We ran HSE06 on LiAs2O3I in P321 and found that its calculated band gap is 3.30 eV.